compound & space group & system & theory & volume per atom [Å³/atom] \\
\hline
MgScNO & P4/mmm, tetragonal & at p = 12 GPa & DFT (PBEsol) & 9.9 \\